r2SCAN meta-GGA predicts that Au on Ga's site at the Ga core of the 90° Shockley partial in GaAs in F-43m (Burgers vector 1/6⟨112⟩, line along ⟨110⟩, glide plane (111), core structure: glide set, with the double-period reconstruction, one defect per 16.0 Å of line) has a distance between Au and its closest neighboring atom at the core, charge 0 of 2.47 angstrom, a Löwdin atomic charge of Au at the dislocation core (defect charge state 0) of 0.66 e, a distance of the lowest-energy site from the dislocation core centre, charge state 0 of 2.9 angstrom and a ΔV/V (Voronoi) of its most favorable site in the clean core (q = 0) of 3.8 %.